* InSiTe3 in P-31m, lutetium at the indium position, on 1 of 6 sublattice sites: optB88-vdW (remark: doubtful: it includes the strain energy of another functional's geometry) substitution energy E_sub -2.52 eV
* Sc3GaCN in P-3m1, hafnium at the scandium position (next to 3 C), on 1 of 18 sublattice sites: PET-OMAD-S (machine-learned potential) substitution energy E_sub -1.12 eV